{"formula": "monoclinic Cu6V2S4TeSe3", "sg": "Cm", "xc": "GGA-PBEsol", "remark": "doubtful", "mean electron effective mass [electron masses]": 1.46}
{"formula": "cubic SrSnS3", "sg": "Pm-3m", "case": "at a pressure of 12 GPa", "xc": "GGA-PBEsol", "theoretical band gap [eV]": 0.00}
{"formula": "trigonal GeSi11", "sg": "P31m", "xc": "MN12-SX", "theoretical smallest direct gap [eV]": 1.310}
{"formula": "CsNaI2O6", "sg": "Pm", "xc": "MACE-MPA-0+D3(BJ) (machine-learned potential)", "lowest optical phonon at the zone centre (negative if imaginary) [cm⁻¹]": 56.37}
{"formula": "Au8AgSn2", "sg": "C2/m", "xc": "GGA-PBEsol", "lattice constant a [Å]": 15.26, "lattice constant b [Å]": 4.130, "lattice constant c [Å]": 6.532, "density [g/cm³]": 16.02, "mean distance to the nearest neighbour [Å]": 2.868, "β of the conventional cell [°]": 104.7}
{"formula": "tetragonal UNiP2", "sg": "P4/nmm", "xc": "GGA-PBEsol", "formation energy [eV per atom]": -0.82}
{"formula": "B2 IrAl", "sg": "Pm-3m", "xc": "revTPSS", "theoretical band gap [eV]": 0.00}
{"formula": "orthorhombic Ni3O4", "sg": "Cmmm", "case": "+3% equibiaxial strain in (001)", "xc": "PET-OMAD-S (machine-learned potential)", "energy relative to the unstrained cell [meV/atom]": 11.99, "mean in-plane stress, positive in tension [GPa]": 6.619}
{"formula": "orthorhombic La2CuN3", "sg": "Immm", "xc": "HSE", "net magnetic moment [μB per atom]": 0.05}
{"formula": "orthorhombic Pd3S", "sg": "Cmcm", "case": "-1% equibiaxial strain in (010)", "xc": "r2SCAN-L", "density of states within about 0.2 eV of the Fermi level [states/eV per atom]": 0.370}
{"formula": "rhombohedral ScInGaTiO6", "sg": "R3", "xc": "HSE", "volume [Å³ per atom]": 11.2}
{"formula": "Zr3Nb3N4O6", "sg": "Amm2", "xc": "GGA-PBEsol", "theoretical band gap [eV]": 0.00}
{"formula": "tetragonal NbCr6Mo", "sg": "P4/mmm", "xc": "r²SCAN", "density of states within about 0.2 eV of the Fermi level [states/eV per atom]": 0.503}
{"formula": "hexagonal AlSb", "sg": "P63/mmc", "xc": "PET-OMAD-S (machine-learned potential)", "energy relative to the Cm structure [meV/atom]": -134.2}
{"formula": "tetragonal ZrNbGe", "sg": "P4/nmm", "xc": "mBEEF", "volume [Å³ per atom]": 18.3}
{"formula": "orthorhombic Al5Sb3Se3", "sg": "Pmm2", "xc": "GGA-PBEsol", "hole mass (harmonic mean over directions) [m_e]": 0.261, "shear modulus (Hill average) [GPa]": 18.22, "Young's modulus (Hill average) [GPa]": 46.51, "Poisson's ratio (Hill average)": 0.277, "longitudinal speed of sound in a polycrystal [km/s]": 3.860}
{"formula": "Cd5Hg2Te7", "sg": "R3m", "xc": "LDA", "remark": "doubtful: it includes the strain energy of another functional's geometry", "formation energy [eV per atom]": -0.28}
{"formula": "orthorhombic Si2CGe", "sg": "Cmm2", "case": "+3% uniaxial deformation along [001]", "xc": "rSCAN", "density of states within about 0.4 eV of the Fermi level [states/eV per atom]": 0.048}
{"formula": "orthorhombic TaNb2Si6", "sg": "I212121", "case": "I212121 ordered phase, 33% dissimilar pairs", "xc": "HSE", "remark": "doubtful: it includes the strain energy of another functional's geometry", "formation energy [eV per atom]": -0.60}
{"formula": "monoclinic Mn3FeSn2F12", "sg": "C2", "xc": "r²SCAN", "lattice constant a [Å]": 11.50, "lattice constant b [Å]": 9.591, "lattice constant c [Å]": 5.539, "density [g/cm³]": 4.248, "mean distance to the nearest neighbour [Å]": 2.102, "β of the conventional cell [°]": 118.6}
{"formula": "orthorhombic AuZnBi", "sg": "Cmcm", "xc": "vdW-DF2", "density of states within about 0.2 eV of the Fermi level [states/eV per atom]": 0.311}
{"formula": "rhombohedral In3GaBSb5", "sg": "R3m", "xc": "MVS", "density of states within about 0.2 eV of the Fermi level [states/eV per atom]": 0.039}
{"formula": "NbMoC2", "sg": "P-62m", "xc": "LDA", "remark": "doubtful: the average over energy may be far from the value at the Fermi level itself, and can even change the other way", "density of states within about 0.4 eV of the Fermi level [states/eV per atom]": 0.578}
{"formula": "hexagonal Ti2ZrRuN4", "sg": "P-6m2", "case": "at a pressure of 9 GPa", "xc": "HSE12", "density of states within about 0.2 eV of the Fermi level [states/eV per atom]": 0.461}